Computed values

| Compound | Symmetry | Case | Method | Result |
|---|---|---|---|---|
| HfNb4C3 | P63/mmc | N substituting for C (site 2 of 2), 5.56% N | r²SCAN+SOC | electronic density of states near the Fermi level (within about 0.4 eV) 0.544 states/eV per atom |
| Al4Pt7Ni | Pm | - | vdW-DF2 | electronic density of states near the Fermi level (within about 0.4 eV) 0.414 states/eV per atom |
| Fe2Zr4As3 | Amm2 | - | DFT (PBEsol) | electronic density of states near the Fermi level (within about 0.4 eV) 0.737 states/eV per atom; near-E_F spin polarization -34.39 %; G_H 76.86 GPa; E_Hill 197.5 GPa; highest phonon frequency at q = 0 for the cell used in the calculation 293.1 1/cm; highest spin moment of any atom 1.498 μB |
| chi-Co3W | - | - | DFT (LDA) | electronic density of states near the Fermi level (within about 0.4 eV) 0.887 states/eV per atom; highest spin moment of any atom 0.003 μB |
| BiIrSc | F-43m | - | TPSS | electronic density of states near the Fermi level (within about 0.4 eV) 0.800 states/eV per atom |
| NbW5Mo2 | I4/mmm | Ti substituting for Nb, 1 in 4 | optPBE-vdW | electronic density of states near the Fermi level (within about 0.4 eV) 0.460 states/eV per atom |
| InTi2N MAX phase | - | Hf_In center, x_Hf = 12.5% | hybrid DFT (HSE06) | electronic density of states near the Fermi level (within about 0.4 eV) 0.441 states/eV per atom |
| Sn3U | P4/mmm | - | DFT (PBEsol) | electronic density of states near the Fermi level (within about 0.4 eV) 1.623 states/eV per atom; highest spin moment of any atom 1.839 μB |